Calculated properties

the gas-phase ion-pair formation e⁻ + ZrHCl → ZrCl⁺ + H⁻ + e⁻
functional: PBE0-D3(BJ)//ωB97X-D3(BJ)
remark: not checked against measurements
thermochemical threshold energy at 0 K: 8.99 eV

a-InGaZnO (In:Ga:Zn = 10:1:1), O atom (bonded to 2 In and 1 Zn; 1.83 Å from the defect) at interstitial H (charge -1; as a hydroxyl; nearest metals In at 2.5 Å, In at 2.8 Å, In at 2.8 Å, Ga at 2.8 Å and Zn at 2.9 Å)
functional: LAK on r2SCAN geometries
remark: such values missed their lab check; a learned potential made the glass; it may ionize in a larger cell; metals trap two of the electrons, and in HSE06 such forms are almost never as stable as charge +1; includes a lasting rearrangement of the glass
quadrupole coupling C_Q of ¹⁷O: -3.29 MHz

hydroxylated m-ZrO2(-111) surface (4.5 bridging OH/nm²), reaction O-H* + MoO2Cl2 → O-MoO2Cl* + HCl at a full inhibitor layer of bis(dimethylamino)dimethylsilane (bound by SiMe2(NMe2)2 + H* → SiC4H12N* + C2H7N; 2.3 per nm²), less one molecule per cell,, 1.33 nm² cell, gas at 10 Pa
functional: transition-state theory on rev-vdW-DF2//r2SCAN+rVV10
remark: not checked against measurements; from a constrained structure, not a true saddle; the true top may be higher; with estimated vibrations
Arrhenius activation energy of the reaction from the adsorbed state (400 °C): 0.65 eV
log10 of the rate constant of the reaction from the adsorbed state in s⁻¹ (400 °C): 8.4
log10 of the reverse rate constant in s⁻¹ (400 °C): 8.4
log10 of the reaction probability per collision (400 °C): 0.0

GaN, layered hexagonal, buckling suppressed by constraint, Y dopant on 16.7% of cation sites, clamped to the wurtzite phase's (0001) plane at -3% biaxial strain, one quasi-random Ga40Y8N48 cell
functional: HSE06 on r2SCAN+rVV10 geometries
remark: this method missed its lab check
calculated band gap (counting any defect levels): 2.41 eV

ZB Al0.75Sc0.25N containing zirconium dopants on 18.8% of cation sites and compensating cation vacancies at a site fraction of 6.25%, stress-free, one quasi-random Al24Sc12Zr9N48 cell
functional: r2SCAN+rVV10
effective coordination number of N: 3.5
mean bond length of N: 1.975 Å

a-InGaZnO (In:Ga:Zn = 1:1:4), O atom (bonded to 4 Zn; to 3 Zn without the defect; 3.12 Å from the defect) at an O vacancy holding two H (charge +2; as one H on metal and a hydroxyl; the missing O was bonded to 4 Zn; nearest metals Zn at 2.0 Å, Zn at 2.3 Å, Zn at 2.3 Å, Zn at 2.3 Å and Zn at 3.5 Å)
functional: LAK on r2SCAN geometries
remark: such values missed their lab check; a learned potential made the glass
quadrupole coupling C_Q of ¹⁷O: -3.79 MHz

gas-phase reaction ZrCl3(dmp) → ZrCl3 + dmp, dmp: 3-dimethylaminopropyl
functional: a collision-limit estimate on ωB97M-V//PBE0-D3(BJ)
remark: not checked against measurements
log10 of an upper bound on the high-pressure rate constant in s⁻¹ (200 °C): -19.6
log10 of an upper bound on the high-pressure rate constant in s⁻¹ (300 °C): -12.6
log10 of an upper bound on the high-pressure rate constant in s⁻¹ (400 °C): -7.6

HfO2:Si (Pca2₁, Si on 6.25% of cation sites), clamped to the polar phase's (001) plane at +2% biaxial strain, in its own lowest orientation, one quasi-random Hf30Si2O64 cell
functional: r2SCAN+rVV10
remark: not checked against measurements
energy relative to the monoclinic film: 54.5 meV per formula unit

OH-terminated amorphous SiO2 (4.1 OH nm⁻²), intact adsorbed (2,4-dimethylpentadienyl)(ethylcyclopentadienyl)ruthenium, coverage 0.69 per nm²
functional: r2SCAN on r2SCAN+rVV10 geometries
remark: one small patch, and a learned potential made the glass; the surface is metastable, as it has a lower form
shift of the vacuum level by the adsorbate (relative to the adsorbate-free surface): -0.43 eV

Mg/Mo co-doped tetragonal ZrO2 (P42/nmc) with 3.12% Mg and 3.12% Mo on the cation sites, stress-free, one quasi-random Zr30MgMoO64 cell
functional: r2SCAN+rVV10
mean Bader charge of Mg: 1.78 e
mean Bader charge of Zr: 2.70 e
mean Bader charge of Mo: 2.81 e
mean Bader charge of O: -1.34 e

wurtzite GaN (P63mc), Re on Ga's site, net spin 2 μB at charge +2 and 1 μB at charge +1
functional: DD-r2SCAN + one-dimensional multiphonon theory with HSE06 coupling
remark: from an extrapolated curve; other routes probably dominate; depends on where the coupling is taken; such values missed their lab check badly, and real capture can be far faster
direct multiphonon capture cross-section at 300 K (electron capture at charge +2): 4.8e-18 cm²

β-Si3N4, C(Si)-H(i) pair, charge 0, spin 1/2, about Cs symmetry, nucleus: Si with 4 N at 1.72 to 1.77 Å, 2.72 Å from the atom with the most spin, mean of 2 alike
functional: PBEsol on HSE06 geometries
remark: this charge is never the stable one
net spin on the atom (in its Voronoi cell): 0.011 electrons

bis(1-dimethylamino-2-propoxo)nickel adsorbed on bare Cu(111), coverage 0.67 per nm², intact
functional: r2SCAN+rVV10
remark: partly dissociated, with a bond stretched by over 18%
net Bader charge on the adsorbate: -0.40 e
work function change on adsorption: -1.72 eV
magnitude of the adsorbate's Hirshfeld spin moment: 0.85 μB

loss of one H atom from adsorbed CH2NH2 to the Co/Si-terminated CoSi(100) surface, leaving CH2NH* and H*
functional: RPBE//rev-vdW-DF2
activation barrier from the adsorbed reactant: 1.48 eV

elementary step MoO2Br2* → MoO2Br* + Br* on O-covered Mo(110) with 10.7 preadsorbed O atoms per nm², 1.12 nm² cell
functional: rev-vdW-DF2
remark: this method puts whole depositions too far uphill; the layer rearranges into a higher form than its reference, and a lower one may exist; it may split as it lands; the layer has a lower arrangement that the search missed
reaction energy (each species adsorbed separately): -0.59 eV

clean Ge(001)-(2×1) apart from the reaction site, reaction C(CH3)3* → H* + CH2C(CH3)2(g) (β-hydride elimination; the group's β H atom goes to a surface Ge atom that is two bonds from its site) at the two atoms of one dimer (Ge-C(CH3)3 and Ge-H), 2.56 nm² cell
functional: r2SCAN+rVV10
length of the new H-Ge bond in the product: 1.55 Å